Calculations on diffusion of the interstitial B along the Σ7 (321)[-111] symmetric tilt grain boundary in CsCl-type NiAl with PBEsol (remark: not checked against measurements) yield a segregation energy of the defect from the NiAl lattice interior (negative = trapped at the boundary) of -2.72 eV.